Simulation summary

r2SCAN on r2SCAN+rVV10 geometries predicts that an F atom (in F3Si; bonded to Si; one of 2 alike) of reacted SiF4 (split into F3Si (on Al and N) and F (on Al)) on bare AlN(10-10) surface (adsorbed at an areal density of 1.08/nm²) (remark: other products may be lower) has a ground-state partial charge on F from Bader analysis of -0.83 e, a F Bader charge (core-hole state, incl. hole charge) of 0.00 e and a Bader electron gain ΔN of the adsorbate in response to core ionization (overestimates the transferred charge) of 0.17.
r2SCAN on r2SCAN+rVV10 geometries gives an F atom (in F5W; bonded to W, and to Hf of the surface; F-W 2.11 Å, F-surface Hf 2.09 Å) of the adsorbed product of the step O-H* + WF6 → O-WF5* + HF on OH-terminated m-HfO2(-111) (terminal OH: 2.3 nm⁻², bridging OH: 2.3 nm⁻²) (adsorbed at an areal density of 0.76/nm²) (remark: the product may have lower forms) a ground-state partial charge on F from Bader analysis of -0.72 e, a F Bader charge (core-hole state, incl. hole charge) of -0.02 e and a Bader electron gain ΔN of the adsorbate in response to core ionization (overestimates the transferred charge) of 0.23.
r2SCAN gives a single F atom inserted into amorphous Ta36Si14N50 (in one cell, at the highest saddle of the easiest endless path, with nearby atoms Si 2.05, Ta 2.23, Ta 2.23, N 2.27, Ta 2.57 Å away) (remark: a learned potential made the glass) a F net atomic charge (Bader partitioning) of -0.87 e, an approx. partial volume V_F of 4.5 Å^3 and a max. displacement u_max of the host atoms (reached by Si) of 0.59 angstrom.
r2SCAN on r2SCAN+rVV10 geometries gives an F atom (in FN; bonded to N) of reacted NF3 (split into FN (on Ir) and 2 × F (on Ir)) on adsorbate-free Ir(111) (adsorbed at an areal density of 0.98/nm²) (remark: other products may be lower) a ground-state partial charge on F from Bader analysis of -0.32 e, a F Bader charge (core-hole state, incl. hole charge) of 0.12 e and a Bader electron gain ΔN of the adsorbate in response to core ionization (overestimates the transferred charge) of 0.78.
r2SCAN gives an extra F atom in amorphous Mo2C (in one cell, at the most stable site, with nearby atoms Mo 2.15, Mo 2.16, Mo 2.37 Å away) (remark: a most stable site has a host atom moved to another place, and a lower one may have been missed; a learned potential made the glass) a F net atomic charge (Bader partitioning) of -0.79 e, an approx. partial volume V_F of 7.9 Å^3 and a max. displacement u_max of the host atoms (reached by C) of 1.74 angstrom.
r2SCAN predicts that a fluorine interstitial next to a fluorine substitutional on oxygen in quartz (SiO2) (P3221) (charge 0, atom: F with 1 Si at 1.59 Å, part of the defect, the lower in binding energy of 2 such) has a ground-state q_Bader(F) of -0.87 e.
r2SCAN on r2SCAN+rVV10 geometries predicts that an F atom (bonded to Ge of the surface; F-surface Ge 1.77 Å) of reacted XeF2 (split into Xe (with no bond to the surface) and 2 × F (on Ge)) on Ge(100)-p(2×2) (clean, buckled dimers) (adsorbed at an areal density of 0.78/nm²) (remark: other products may be lower) has a ground-state partial charge on F from Bader analysis of -0.72 e, a F Bader charge (core-hole state, incl. hole charge) of 0.00 e and a Bader electron gain ΔN of the adsorbate in response to core ionization (overestimates the transferred charge) of 0.24.
r2SCAN predicts that an added F atom (bonded to 5 Ti at 2.25 to 2.35 Å; in the electrode's outer plane) at F on N's site (in the electrode's outer plane) in a stack of TiN(001)/m-HfO2(010)/TiN(001) stack with 3.7 extra O atoms per nm² (remark: one small model of the interface) has a Bader partial charge q of fluorine (ground state) of -0.87 e.
r2SCAN on r2SCAN+rVV10 geometries predicts that an F atom (bonded to Al of the surface) of intact adsorbed NF3 on amorphous Al2O3 with 7.2 F atoms/nm² (adsorbed at an areal density of 0.90/nm²) (remark: one small patch, and a learned potential made the glass; the surface is metastable, as it has a lower form; partly dissociated, with a bond stretched by over 18%; at best metastable, as a reacted form is lower) has a ground-state partial charge on F from Bader analysis of -0.51 e.
r2SCAN on r2SCAN+rVV10 geometries gives an F atom (bonded to Ti of the surface) of reacted F2 (split into 2 × F (on Ti)) on bare, unpassivated (101) surface of the anatase polymorph of TiO2 (adsorbed at an areal density of 0.86/nm²) (remark: other products may be lower) a ground-state partial charge on F from Bader analysis of -0.59 e, a F Bader charge (core-hole state, incl. hole charge) of 0.05 e and a Bader electron gain ΔN of the adsorbate in response to core ionization (overestimates the transferred charge) of 0.36.
r2SCAN on r2SCAN+rVV10 geometries predicts that an F atom (bonded to Si; one of 2 alike) of intact adsorbed SiF4 on bare NiAl(110) (coverage 1.08 per nm²) (remark: partly dissociated, with a bond stretched by over 18%) has a ground-state partial charge on F from Bader analysis of -0.84 e, a F Bader charge (core-hole state, incl. hole charge) of -0.04 e and a Bader electron gain ΔN of the adsorbate in response to core ionization (overestimates the transferred charge) of 0.57.
r2SCAN gives a fluorine interstitial in AuAl2 (Fm-3m) (another low-energy configuration, F with 2 neighboring Al, 1.50 Å from the closest Al site of the perfect crystal) a partial charge on fluorine from Bader analysis of -0.97 e and a V_Bader(F) of 11.9 Å^3.
r2SCAN on r2SCAN+rVV10 geometries predicts that an F atom (bonded to Si of the surface; one of 2 alike) of reacted XeF2 (split into Xe (with no bond to the surface) and 2 × F (on Si)) on bare Si(100), with buckled dimers (p(2×2)) (coverage 0.85 per nm²) (remark: other products may be lower) has a ground-state partial charge on F from Bader analysis of -0.86 e, a F Bader charge (core-hole state, incl. hole charge) of -0.06 e, a Bader electron gain ΔN of the adsorbate in response to core ionization (overestimates the transferred charge) of 0.17 and a range (max − min) of F 1s shifts over like atoms in the initial-state approximation of 0.23 eV.
r2SCAN on r2SCAN+rVV10 geometries gives an F atom (bonded to Si of the surface) of reacted F2 (split into F (on N) and F (on Si)) on β-Si3N4(0001) with 6.0 F and 6.0 NH per nm² (adsorbed at an areal density of 0.67/nm²) (remark: other products may be lower) a ground-state partial charge on F from Bader analysis of -0.84 e, a F Bader charge (core-hole state, incl. hole charge) of -0.01 e and a Bader electron gain ΔN of the adsorbate in response to core ionization (overestimates the transferred charge) of 0.17.
r2SCAN gives a nitrogen substitutional on sulfur next to a fluorine substitutional on sulfur in 2H-MoS2 (2H polytype, at the measured lattice, charge 0, atom: F with 3 Mo at 2.27 Å and 1 N at 2.41 Å, part of the defect) a ground-state q_Bader(F) of -0.71 e.
r2SCAN predicts that a single F atom inserted into amorphous Ru50Ta50 (in one cell, at the highest saddle of the easiest endless path, with nearby atoms Ta 2.09, Ta 2.18, Ta 2.18, Ru 2.20 Å away) (remark: a learned potential made the glass) has a F net atomic charge (Bader partitioning) of -0.83 e, an approx. partial volume V_F of 9.9 Å^3 and a max. displacement u_max of the host atoms (reached by Ru) of 0.75 angstrom.
r2SCAN on r2SCAN+rVV10 geometries predicts that an F atom (bonded to B, and to Mo of the surface) of intact adsorbed BF3 on half-monolayer (2×1) phase of O in triply coordinated sites on Mo(110) (adsorbed at an areal density of 0.89/nm²) has a ground-state partial charge on F from Bader analysis of -0.81 e, a F Bader charge (core-hole state, incl. hole charge) of -0.06 e and a Bader electron gain ΔN of the adsorbate in response to core ionization (overestimates the transferred charge) of 0.24.
r2SCAN on r2SCAN+rVV10 geometries gives an F atom (bonded to Ta, and to Al of the surface) of intact adsorbed TaF5 on bare RuAl(110) surface (adsorbed at an areal density of 1.00/nm²) a ground-state partial charge on F from Bader analysis of -0.85 e, a F Bader charge (core-hole state, incl. hole charge) of -0.10 e and a Bader electron gain ΔN of the adsorbate in response to core ionization (overestimates the transferred charge) of 0.44.
r2SCAN gives F_i diffusion in NiSi (Pnma) (on the way F takes a site of Si and pushes that atom out, at the highest saddle for diffusion along [010], F next to 2 Si and 2 Ni) a partial charge on fluorine from Bader analysis of -1.01 e and a V_Bader(F) of 8.7 Å^3.
r2SCAN on r2SCAN+rVV10 geometries predicts that an F atom (bonded to N; one of 3 alike) of intact adsorbed NF3 on bare TiN(100) (coverage 0.86 per nm²) (remark: at best metastable, as a reacted form is lower) has a ground-state partial charge on F from Bader analysis of -0.30 e, a F Bader charge (core-hole state, incl. hole charge) of 0.09 e and a Bader electron gain ΔN of the adsorbate in response to core ionization (overestimates the transferred charge) of 0.99.
r2SCAN predicts that the bound F–vacancy pair, with the vacancy on the Co site, in CoSi (P213) (F at a site neighboring 1 Si) has a partial charge on fluorine from Bader analysis of -0.96 e and a V_Bader(F) of 8.8 Å^3.
r2SCAN gives interstitial F next to interstitial H in CaF2 (Fm-3m) (charge 0, atom: F with 1 H at 1.00 Å, 8 F at 2.32 to 2.47 Å and 5 Ca at 2.63 to 2.85 Å, part of the defect) a ground-state q_Bader(F) of -0.82 e and a defect-induced change in the Bader charge on fluorine of 0.03 e.
r2SCAN predicts that a fluorine substitutional on carbon in 4H-SiC (4H polytype, charge +3, on the C site with 4 Si at 1.88 to 1.90 Å, atom: F with 4 Si at 1.88 to 2.33 Å, part of the defect) has a ground-state q_Bader(F) of -0.92 e.
r2SCAN on r2SCAN+rVV10 geometries gives an F atom (bonded to C; one of 3 alike) of intact adsorbed CF3COOH on Ru(0001), with a quarter layer of O in hcp hollows (2×2) (coverage 0.99 per nm²) a ground-state partial charge on F from Bader analysis of -0.65 e.
r2SCAN gives interstitial F in IrAl (Pm-3m) (most stable site, F next to 2 Al and 2 Ir) (remark: the real crystal is probably full of vacancies, unlike this ideal one) a partial charge on fluorine from Bader analysis of -0.96 e and a V_Bader(F) of 8.1 Å^3.
r2SCAN gives F trapped at a vacancy of Nb in NbAl3 (I4/mmm) (F next to 2 Al) a partial charge on fluorine from Bader analysis of -1.03 e and a V_Bader(F) of 11.9 Å^3.
r2SCAN predicts that an extra F atom in amorphous TaN (in one cell, at the most stable site, with nearby atoms Ta 2.16, Ta 2.16, N 2.50 Å away) (remark: a learned potential made the glass) has a F net atomic charge (Bader partitioning) of -0.80 e, an approx. partial volume V_F of 2.9 Å^3 and a max. displacement u_max of the host atoms (reached by N) of 0.17 angstrom.
r2SCAN gives the bound F–vacancy pair, with the vacancy on the Rh site, in RhAl (Pm-3m) (F at a site neighboring 2 Al) a partial charge on fluorine from Bader analysis of -0.99 e and a V_Bader(F) of 10.2 Å^3.
r2SCAN gives a fluorine substitutional on oxygen next to a fluorine substitutional on oxygen in sinoite (Si2N2O) (charge 0, atom: F with 2 Si at 1.76 to 1.81 Å, part of the defect) a ground-state q_Bader(F) of -0.92 e.
r2SCAN on r2SCAN+rVV10 geometries predicts that an F atom (bonded to C; one of 6 alike) of intact adsorbed hexafluoroacetylacetone (enol) on adsorbate-free Cu(111) (adsorbed at an areal density of 1.14/nm²) has a ground-state partial charge on F from Bader analysis of -0.68 e, a F Bader charge (core-hole state, incl. hole charge) of 0.04 e, a Bader electron gain ΔN of the adsorbate in response to core ionization (overestimates the transferred charge) of 0.48 and a range (max − min) of F 1s shifts over like atoms in the initial-state approximation of 0.53 eV.
r2SCAN on r2SCAN+rVV10 geometries gives an F atom (bonded to 2 W of the surface) of the adsorbed product of the step MoF6 → MoF5* + F* on adsorbate-free W(110) (adsorbed at an areal density of 0.88/nm²) (remark: the product may have lower forms) a ground-state partial charge on F from Bader analysis of -0.71 e, a F Bader charge (core-hole state, incl. hole charge) of -0.06 e and a Bader electron gain ΔN of the adsorbate in response to core ionization (overestimates the transferred charge) of 0.41.
r2SCAN predicts that a hafnium-site vacancy next to a fluorine substitutional on oxygen in ordered Hf0.5Zr0.5O2 (Pc) (polar orthorhombic phase, Hf and Zr in alternate (001) planes, charge -3, on the O site with 2 Hf at 2.04 to 2.13 Å and 1 Zr at 2.17 Å, atom: F with 1 Hf at 2.14 Å, 1 Zr at 2.16 Å and 3 O at 2.46 to 2.76 Å, part of the defect) has a ground-state q_Bader(F) of -0.78 e.